Q: What does one-shot HSE06 on r²SCAN+rVV10 orbitals and geometries give for a free-standing (001) film of 8 cation layers cut from polar orthorhombic (Pca21) ZrO2 (polar axis c, with 2 H2O taken up on each face per 27 Å² cell, faces named by its polarization as cut) (remark: the same calculation in r2SCAN+rVV10 missed its lab check; the film left that phase as it relaxed, and what it became depends on the search; rough, as the bare film leaves this phase)?
A: The adsorption energy per H2O relative to the bare film (negative if favorable) is -1.259 eV.